Calculations on gaseous Cr(CO)4(PH3) (name: tetracarbonyl(phosphine)chromium) with binary-encounter-Bethe (BEB) theory on G0W0 levels//ωB97X-D3(BJ) (remark: not checked against measurements) yield a Maxwell-averaged electron ionisation rate coefficient ⟨σv⟩ at T_e = 2 eV of 9.4e-16 m³/s, a Maxwell-averaged electron ionisation rate coefficient ⟨σv⟩ at T_e = 3 eV of 5.3e-15 m³/s, a Maxwell-averaged electron ionisation rate coefficient ⟨σv⟩ at T_e = 5 eV of 2.9e-14 m³/s and a Maxwell-averaged electron ionisation rate coefficient ⟨σv⟩ at T_e = 10 eV of 1.4e-13 m³/s.

Calculations on gaseous MoCl5(OH) (name: pentachloro(hydroxo)molybdenum) with binary-encounter-Bethe (BEB) theory on Hartree-Fock orbitals with an ωB97M-V threshold (remark: not checked against measurements) yield a Maxwell-averaged electron ionisation rate coefficient ⟨σv⟩ at T_e = 2 eV of 3e-16 m³/s.

With binary-encounter-Bethe (BEB) theory on G0W0 levels//ωB97X-D3(BJ), we obtain for gaseous TiCl4(AsH3) (name: (arsine)tetrachlorotitanium) (remark: not checked against measurements) a Maxwell-averaged electron ionisation rate coefficient ⟨σv⟩ at T_e = 2 eV of 4.7e-16 m³/s, a Maxwell-averaged electron ionisation rate coefficient ⟨σv⟩ at T_e = 3 eV of 4.5e-15 m³/s, a Maxwell-averaged electron ionisation rate coefficient ⟨σv⟩ at T_e = 5 eV of 3.1e-14 m³/s and a Maxwell-averaged electron ionisation rate coefficient ⟨σv⟩ at T_e = 10 eV of 1.6e-13 m³/s.

With binary-encounter-Bethe (BEB) theory on G0W0 levels//ωB97X-D3(BJ), we obtain for gaseous GaCl(NEtMe) (name: chloro(ethylmethylamido)gallium) (remark: not checked against measurements) a Maxwell-averaged electron ionisation rate coefficient ⟨σv⟩ at T_e = 2 eV of 6e-16 m³/s, a Maxwell-averaged electron ionisation rate coefficient ⟨σv⟩ at T_e = 3 eV of 4.3e-15 m³/s, a Maxwell-averaged electron ionisation rate coefficient ⟨σv⟩ at T_e = 5 eV of 2.6e-14 m³/s and a Maxwell-averaged electron ionisation rate coefficient ⟨σv⟩ at T_e = 10 eV of 1.3e-13 m³/s.

With binary-encounter-Bethe (BEB) theory on G0W0 levels//ωB97X-D3(BJ), we obtain for gaseous Zr(NH2)3 (name: triamidozirconium) (remark: not checked against measurements) a Maxwell-averaged electron ionisation rate coefficient ⟨σv⟩ at T_e = 2 eV of 1.8e-15 m³/s, a Maxwell-averaged electron ionisation rate coefficient ⟨σv⟩ at T_e = 3 eV of 8.1e-15 m³/s, a Maxwell-averaged electron ionisation rate coefficient ⟨σv⟩ at T_e = 5 eV of 3.4e-14 m³/s and a Maxwell-averaged electron ionisation rate coefficient ⟨σv⟩ at T_e = 10 eV of 1.3e-13 m³/s.

Calculations on gaseous CoMe(CO)3 (name: tricarbonyl(methyl)cobalt) with binary-encounter-Bethe (BEB) theory on G0W0 levels//ωB97X-D3(BJ) (remark: not checked against measurements; a ground state's spin is unsure) yield a Maxwell-averaged electron ionisation rate coefficient ⟨σv⟩ at T_e = 2 eV of 5.2e-16 m³/s, a Maxwell-averaged electron ionisation rate coefficient ⟨σv⟩ at T_e = 3 eV of 3.3e-15 m³/s, a Maxwell-averaged electron ionisation rate coefficient ⟨σv⟩ at T_e = 5 eV of 1.9e-14 m³/s and a Maxwell-averaged electron ionisation rate coefficient ⟨σv⟩ at T_e = 10 eV of 1e-13 m³/s.

With binary-encounter-Bethe (BEB) theory on G0W0 levels//ωB97X-D3(BJ), we obtain for gaseous Ir(Me-amd)2 (name: bis(N,N'-dimethylacetamidinato)iridium) (remark: not checked against measurements) a Maxwell-averaged electron ionisation rate coefficient ⟨σv⟩ at T_e = 2 eV of 4.3e-15 m³/s, a Maxwell-averaged electron ionisation rate coefficient ⟨σv⟩ at T_e = 3 eV of 2e-14 m³/s, a Maxwell-averaged electron ionisation rate coefficient ⟨σv⟩ at T_e = 5 eV of 8.8e-14 m³/s and a Maxwell-averaged electron ionisation rate coefficient ⟨σv⟩ at T_e = 10 eV of 3.6e-13 m³/s.

Calculations on gaseous Mn(allyl)2 (name: bis(allyl)manganese) with binary-encounter-Bethe (BEB) theory on G0W0 levels//ωB97X-D3(BJ) (remark: not checked against measurements; a ground state's spin is unsure) yield a Maxwell-averaged electron ionisation rate coefficient ⟨σv⟩ at T_e = 2 eV of 1.3e-15 m³/s, a Maxwell-averaged electron ionisation rate coefficient ⟨σv⟩ at T_e = 3 eV of 7.1e-15 m³/s, a Maxwell-averaged electron ionisation rate coefficient ⟨σv⟩ at T_e = 5 eV of 3.6e-14 m³/s and a Maxwell-averaged electron ionisation rate coefficient ⟨σv⟩ at T_e = 10 eV of 1.6e-13 m³/s.

With binary-encounter-Bethe (BEB) theory on G0W0 levels//ωB97X-D3(BJ), we obtain for gaseous Mo(NtBu)2H2 (name: bis(tert-butylimido)dihydridomolybdenum) (remark: not checked against measurements) a Maxwell-averaged electron ionisation rate coefficient ⟨σv⟩ at T_e = 2 eV of 8.3e-16 m³/s, a Maxwell-averaged electron ionisation rate coefficient ⟨σv⟩ at T_e = 3 eV of 6.9e-15 m³/s, a Maxwell-averaged electron ionisation rate coefficient ⟨σv⟩ at T_e = 5 eV of 4.5e-14 m³/s and a Maxwell-averaged electron ionisation rate coefficient ⟨σv⟩ at T_e = 10 eV of 2.4e-13 m³/s.

Calculations on gaseous HfCp2(OMe) (name: bis(cyclopentadienyl)(methoxo)hafnium) with binary-encounter-Bethe (BEB) theory on G0W0 levels//ωB97X-D3(BJ) (remark: not checked against measurements) yield a Maxwell-averaged electron ionisation rate coefficient ⟨σv⟩ at T_e = 2 eV of 3e-15 m³/s, a Maxwell-averaged electron ionisation rate coefficient ⟨σv⟩ at T_e = 3 eV of 1.4e-14 m³/s, a Maxwell-averaged electron ionisation rate coefficient ⟨σv⟩ at T_e = 5 eV of 6.6e-14 m³/s and a Maxwell-averaged electron ionisation rate coefficient ⟨σv⟩ at T_e = 10 eV of 2.8e-13 m³/s.

With binary-encounter-Bethe (BEB) theory on G0W0 levels//ωB97X-D3(BJ), we obtain for gaseous OsMe4 (name: tetramethylosmium) (remark: not checked against measurements) a Maxwell-averaged electron ionisation rate coefficient ⟨σv⟩ at T_e = 2 eV of 1.4e-15 m³/s, a Maxwell-averaged electron ionisation rate coefficient ⟨σv⟩ at T_e = 3 eV of 8e-15 m³/s, a Maxwell-averaged electron ionisation rate coefficient ⟨σv⟩ at T_e = 5 eV of 4e-14 m³/s and a Maxwell-averaged electron ionisation rate coefficient ⟨σv⟩ at T_e = 10 eV of 1.8e-13 m³/s.

With binary-encounter-Bethe (BEB) theory on G0W0 levels//ωB97X-D3(BJ), we obtain for gaseous 4-FC6H4NH2 (name: 4-fluoroaniline) (remark: not checked against measurements) a Maxwell-averaged electron ionisation rate coefficient ⟨σv⟩ at T_e = 2 eV of 6.3e-16 m³/s, a Maxwell-averaged electron ionisation rate coefficient ⟨σv⟩ at T_e = 3 eV of 4.1e-15 m³/s, a Maxwell-averaged electron ionisation rate coefficient ⟨σv⟩ at T_e = 5 eV of 2.3e-14 m³/s and a Maxwell-averaged electron ionisation rate coefficient ⟨σv⟩ at T_e = 10 eV of 1.2e-13 m³/s.

With binary-encounter-Bethe (BEB) theory on G0W0 levels//ωB97X-D3(BJ), we obtain for gaseous Ni(O)H (name: hydridooxonickel) (remark: not checked against measurements; a ground state's spin is unsure) a Maxwell-averaged electron ionisation rate coefficient ⟨σv⟩ at T_e = 2 eV of 9e-17 m³/s, a Maxwell-averaged electron ionisation rate coefficient ⟨σv⟩ at T_e = 3 eV of 8.5e-16 m³/s, a Maxwell-averaged electron ionisation rate coefficient ⟨σv⟩ at T_e = 5 eV of 6e-15 m³/s and a Maxwell-averaged electron ionisation rate coefficient ⟨σv⟩ at T_e = 10 eV of 3.3e-14 m³/s.

Calculations on gaseous Sn(dmamp)2 (name: bis(1-dimethylamino-2-methyl-2-propoxo)tin) with binary-encounter-Bethe (BEB) theory on G0W0 levels//ωB97X-D3(BJ) (remark: not checked against measurements) yield a Maxwell-averaged electron ionisation rate coefficient ⟨σv⟩ at T_e = 2 eV of 1.8e-15 m³/s, a Maxwell-averaged electron ionisation rate coefficient ⟨σv⟩ at T_e = 3 eV of 1.2e-14 m³/s, a Maxwell-averaged electron ionisation rate coefficient ⟨σv⟩ at T_e = 5 eV of 7e-14 m³/s and a Maxwell-averaged electron ionisation rate coefficient ⟨σv⟩ at T_e = 10 eV of 3.5e-13 m³/s.

With binary-encounter-Bethe (BEB) theory on G0W0 levels//ωB97X-D3(BJ), we obtain for gaseous Hguan (name: N,N'-diisopropyl-N'',N''-dimethylguanidine) (remark: not checked against measurements) a Maxwell-averaged electron ionisation rate coefficient ⟨σv⟩ at T_e = 2 eV of 9.1e-16 m³/s, a Maxwell-averaged electron ionisation rate coefficient ⟨σv⟩ at T_e = 3 eV of 6.8e-15 m³/s, a Maxwell-averaged electron ionisation rate coefficient ⟨σv⟩ at T_e = 5 eV of 4.3e-14 m³/s and a Maxwell-averaged electron ionisation rate coefficient ⟨σv⟩ at T_e = 10 eV of 2.2e-13 m³/s.

With binary-encounter-Bethe (BEB) theory on G0W0 levels//ωB97X-D3(BJ), we obtain for gaseous HfCl4(NMe3) (name: tetrachloro(trimethylamine)hafnium) (remark: not checked against measurements) a Maxwell-averaged electron ionisation rate coefficient ⟨σv⟩ at T_e = 2 eV of 5.1e-16 m³/s, a Maxwell-averaged electron ionisation rate coefficient ⟨σv⟩ at T_e = 3 eV of 5e-15 m³/s, a Maxwell-averaged electron ionisation rate coefficient ⟨σv⟩ at T_e = 5 eV of 3.6e-14 m³/s and a Maxwell-averaged electron ionisation rate coefficient ⟨σv⟩ at T_e = 10 eV of 2e-13 m³/s.